Q: What does PBEsol give for Zr₆CO₂ (P-31m, No. 162)?
A: The elastic constant C33 is 286.7 GPa, the elastic constant C44 is 58.35 GPa, the Poisson's ratio (Hill average) is 0.322, the longitudinal speed of sound in a polycrystal is 6.170 km/s, the transverse speed of sound in a polycrystal is 3.163 km/s and the elastic Debye temperature is 420.4 K.